DFT results

At the r2SCAN level, Zr9O2N4 (P-3c1, No. 165) shows a resistivity times mean free path along worst axis of 27.8 ×10⁻¹⁶ Ω m².
According to r2SCAN, Pd9TiHf2 (P4/mmm, No. 123) has a resistivity times mean free path along worst axis of 136 ×10⁻¹⁶ Ω m² and a spin polarisation of current of 2 %.
According to r2SCAN, GdCrOSe2 (C2/m) has a resistivity times mean free path along worst axis of 501 ×10⁻¹⁶ Ω m².
According to r2SCAN, Ga5RuHf (P4/mmm, No. 123) has a resistivity times mean free path along worst axis of 17.2 ×10⁻¹⁶ Ω m².
According to r2SCAN, GaMo2C MAX phase (P63/mmc, No. 194) has a resistivity times mean free path along worst axis of 16.2 ×10⁻¹⁶ Ω m².
At the r2SCAN level, ZrCu2Ge (Cmcm, No. 63) shows a resistivity times mean free path along worst axis of 24.4 ×10⁻¹⁶ Ω m².
According to r2SCAN, Mn3Nb (R-3m, No. 166) has a resistivity times mean free path along worst axis of 43.7 ×10⁻¹⁶ Ω m².
According to r2SCAN, Cd3Co2La4 (P2/m, No. 10) has a resistivity times mean free path along worst axis of 40.5 ×10⁻¹⁶ Ω m².
At the r2SCAN+rVV10 level, PdAg2Cs3Br9 (P-3m1, No. 164) shows a resistivity times mean free path along worst axis of 64.8 ×10⁻¹⁶ Ω m².
At the r2SCAN+rVV10 level, La3BiTe2 (Immm) shows a resistivity times mean free path along worst axis of 20.3 ×10⁻¹⁶ Ω m².
At the r2SCAN level, Mn5Mo2WB2 (P4/mbm, No. 127) shows a resistivity times mean free path along worst axis of 27.4 ×10⁻¹⁶ Ω m² and a spin polarisation of current of 18 %.
At the r2SCAN level, GaAu6Cu5 (P2/m, No. 10) shows a resistivity times mean free path along worst axis of 9.99 ×10⁻¹⁶ Ω m².
At the r2SCAN level, SrCaSi2 (Amm2) shows a resistivity times mean free path along worst axis of 63.7 ×10⁻¹⁶ Ω m².
At the r2SCAN level, Cu2PtRh (C2/m, No. 12) shows a resistivity times mean free path along worst axis of 11.3 ×10⁻¹⁶ Ω m².
At the r2SCAN level, Al2CoTi8 (Immm, No. 71) shows a resistivity times mean free path along worst axis of 77.9 ×10⁻¹⁶ Ω m².
At the r2SCAN level, MoWV (Amm2, No. 38) shows a resistivity times mean free path along worst axis of 10.9 ×10⁻¹⁶ Ω m².